r²SCAN+rVV10 run on bcc W(110)/Ru5Si3(010), lattice match 2 finished: work of separation per unit area = 5.05 J/m^2, minimum interfacial distance = 2.39 Å, contact potential difference Φ(film) − Φ(substrate) = 0.320 eV
r²SCAN+rVV10 run on HfO2(010) (Pbca)/BaMoO4(101) finished: work of separation per unit area = 1.03 J/m^2, minimum interfacial distance = 2.14 Å, interfacial dipole = 3.11 eV
r²SCAN+rVV10 run on Bi2Ru2O7(111)/TiAl(101) finished: work of separation per unit area = 4.46 J/m^2, minimum interfacial distance = 1.75 Å, contact potential difference Φ(film) − Φ(substrate) = 0.656 eV
r²SCAN+rVV10 run on P-4m2 Ga2AsP(001) [zincblende (100)] on C2/m Gd3BiO3(100) finished: work of separation per unit area = 1.07 J/m^2, minimum interfacial distance = 1.92 Å, interfacial dipole = 1.42 eV
r²SCAN+rVV10 run on P-6m2 TaN(10-10) on Fm-3m Cs2SnCl6(100) (remark: this method failed a lab check: work of separation) finished: work of separation per unit area = 0.187 J/m^2
r²SCAN+rVV10 run on MoSe2(0001)/cubic PbTiO3(100) finished: work of separation per unit area = 0.498 J/m^2, minimum interfacial distance = 2.99 Å, interfacial dipole = -0.142 eV
r²SCAN+rVV10 run on Li(100)/PdSi(011), lattice match 2 finished: work of separation per unit area = 2.16 J/m^2, minimum interfacial distance = 2.42 Å, contact potential difference Φ(film) − Φ(substrate) = -1.75 eV
r²SCAN+rVV10 run on NdMg2(100)/KCl(100) (remark: this method failed a lab check: work of separation) finished: work of separation per unit area = 0.480 J/m^2